First-principles data

Formula; Symmetry; System; Theory; Remark; Result; expt.
O2Ru; I41/amd; -; PBE; doubtful: it includes the strain energy of another functional's geometry; energy relative to the rutile structure 178.2 meV/atom; -
zinc-blende InSb; F-43m; [001] axis strained by +1%, remaining dimensions unchanged; HSE06+D3(BJ); -; calculated band gap 0.0 eV; unstrained InSb (sphalerite, F-43m): band gap = 0.17 eV (300 K, direct)
Ge3Si; P-4m2; (100) plane strained biaxially by -1%; LDA; -; lowest optical phonon at the zone centre (negative if imaginary) 86.04 cm⁻¹; -
CoCuIn; P3m1; -; PBEsol; -; formation energy 0.4 eV per atom; -
SnHfSSe3; -; sheet; revPBE; doubtful; work function 5.9 eV; -
MgS10Zn; C2/m; at the lattice parameters of MgCdS10; PBE0@PBE; -; calculated band gap 2.2 eV; -
NiRu; R-3m; (0001) plane strained biaxially by +2%; r2SCAN; -; density of states within about 0.2 eV of the Fermi level 1.292 states/eV per atom; -
NbO8Ti3; Pmm2; (010) plane strained biaxially by -2.4%; PBE; doubtful; density of states within about 0.4 eV of the Fermi level 0.334 states/eV per atom; -
AlGa2N4Sc; Cmmm; at the lattice parameters of ScIn2AlN4; PET-OMAD-S (machine-learned potential); without LO-TO splitting; highest zone-center phonon frequency 543 cm⁻¹; -
Ga2AlN3; P3m1; +1% biaxial strain in the (0001) plane; PBEsol; -; volume 11 Å³ per atom; -
Si5Sn; P31m; -; HSE03; -; calculated band gap 0.7 eV; -
MoRu; P-6m2; (0001) plane strained biaxially by -1.2%; MACE-MPA-0 (machine-learned potential); -; "energy relative to the unstrained cell 5.648 meV/atom; mean in-plane stress, positive in tension -5.231 GPa"; -